Simulation summary

We ran SCAN+rVV10 on the (010) surface of BaMgAl2Si (Imm2) (9.2 Å film) (remark: doubtful: it includes the strain energy of another functional's geometry) and found that its specific surface energy is 1.0 J/m². When an orthorhombic CoLa$_3$(100) slab (Pnma, orthorhombic) (d$_{slab}$ = 6.9 Å) is calculated with DFT-PBEsol, the specific surface energy is 1.0 J/m². We ran PET-MAD-S 1.6 (machine-learned potential) on a cubic BiNa$_2$Rb(110) slab (Fm$\bar{3}$m, cubic) (d$_{slab}$ = 14.1 Å) and found that its specific surface energy is 0.3 J/m². We ran hybrid DFT (HSE06) on a monoclinic Sn$_3$AuSb(001) slab (P2$_1$/c, monoclinic) (d$_{slab}$ = 11.9 Å) (remark: doubtful: it includes the strain energy of another functional's geometry) and found that its specific surface energy is 0.4 J/m². When a tetragonal Al$_4$NiSc$_2$Si$_2$(001) slab (I4/mmm, tetragonal) (d$_{slab}$ = 9.3 Å) is calculated with hybrid DFT (HSE06) (remark: doubtful: it includes the strain energy of another functional's geometry), the specific surface energy is 1.3 J/m². When an orthorhombic ZnMg$_3$O$_4$(100) slab (Imm2, orthorhombic) (d$_{slab}$ = 8.7 Å) is calculated with HISS (remark: doubtful: it includes the strain energy of another functional's geometry), the specific surface energy is 1.3 J/m². When a hexagonal USi$_2$(11$\bar{2}$0) slab (d$_{slab}$ = 8.0 Å) is calculated with DFT (r2SCAN) (remark: doubtful: it includes the strain energy of another functional's geometry), the specific surface energy is 1.1 J/m². We ran PET-OMAD-S (machine-learned potential) on a cubic MoTa$_3$(110) slab (Fm$\bar{3}$m, cubic) (d$_{slab}$ = 9.2 Å) and found that its specific surface energy is 2.7 J/m². When a hexagonal FeMnAs(10$\bar{1}$0) slab (P$\bar{6}$2m, hexagonal) (d$_{slab}$ = 21.4 Å) is calculated with HISS (remark: doubtful: it includes the strain energy of another functional's geometry), the specific surface energy is 0.4 J/m². We ran hybrid DFT (HSE06) on a hexagonal CuMg$_5$(10$\bar{1}$0) slab (P$\bar{6}$2m, hexagonal) (d$_{slab}$ = 9.2 Å) (remark: doubtful: it includes the strain energy of another functional's geometry) and found that its specific surface energy is 0.8 J/m². We ran r2SCAN+D3(BJ)-ATM+SOC on a trigonal LiCsTeCl$_6$(11$\bar{2}$0) slab (P312, trigonal) (d$_{slab}$ = 6.6 Å) (remark: doubtful: it includes the strain energy of another functional's geometry) and found that its specific surface energy is 0.2 J/m². When an alpha-AlCuBr$_4$(101) slab (d$_{slab}$ = 10.0 Å) is calculated with GAM (remark: doubtful: it includes the strain energy of another functional's geometry), the specific surface energy is 0.1 J/m². We ran DFT (r2SCAN) on a tetragonal IrFe$_8$(110) slab (I4/mmm, tetragonal) (d$_{slab}$ = 12.1 Å) and found that its specific surface energy is 2.6 J/m². When a tetragonal VK$_3$O$_4$(100) slab (I$\bar{4}$2m, tetragonal) (d$_{slab}$ = 11.1 Å) is calculated with hybrid DFT (HSE06), the specific surface energy is 0.3 J/m². When a trigonal In$_3$NiPd(11$\bar{2}$0) slab (P$\bar{3}$m1, trigonal) (d$_{slab}$ = 8.9 Å) is calculated with DFT-PBEsol, the specific surface energy is 1.0 J/m². We ran DFT (r2SCAN) on the (100) surface of NiCu5 (C2/m) (3.8 Å film) and found that its specific surface energy is 1.8 J/m².